At the r2SCAN+rVV10 level, (0001)-oriented wurtzite ZnO between short-circuited tantalum-terminated TaC(111) electrodes (8 cation planes thick, rock-salt TaC strained to fit the film, single domain) (remark: not checked against measurements) shows a lower principal epitaxial strain of the electrode on the film (tensile positive) of 2.5 % and an upper principal value of the electrode's lattice-mismatch strain when fitted to the film (positive if stretched) of 2.5 %. According to r2SCAN+rVV10, FE PbZr0.5Ti0.5O3 (tetragonal, P4mm, (001) orientation) between the Co-terminated faces of two CoAl(001) electrodes shorted together (17 cation planes thick, ending in PbO, ordered alloy, CsCl-type CoAl strained to fit the film, abrupt single-domain model) (remark: not checked against measurements) has a lower principal epitaxial strain of the electrode on the film (tensile positive) of 0.1 % and an upper principal value of the electrode's lattice-mismatch strain when fitted to the film (positive if stretched) of 0.1 %. According to r2SCAN+rVV10, a tetragonal P4mm PbTiO3(001) ferroelectric capacitor with Au(001) electrodes under short-circuit boundary conditions (17 cation planes thick, ending in TiO2, fcc Au strained to fit the film, abrupt single-domain model) (remark: not checked against measurements) has a lower principal epitaxial strain of the electrode on the film (tensile positive) of -5.7 % and an upper principal value of the electrode's lattice-mismatch strain when fitted to the film (positive if stretched) of -5.7 %.